Calculated properties

TiAl [P4/mmm] (L10 structure, in compression along [100], other stresses relaxed) was studied in r²SCAN (remark: run without spin, though a magnetic state lies lower at the highest stress), where its length of the most stretched Ti–Al bond at 0% compressive strain equals 2.842 Å, its length of the most stretched Ti–Al bond at 0.8% compressive strain equals 2.849 Å, its length of the most stretched Ti–Al bond at 2% compressive strain equals 2.861 Å, its length of the most stretched Ti–Al bond at 4% compressive strain equals 2.884 Å, its length of the most stretched Ti–Al bond at 6% compressive strain equals 2.907 Å and its length of the most stretched Ti–Al bond at 8% compressive strain equals 2.932 Å.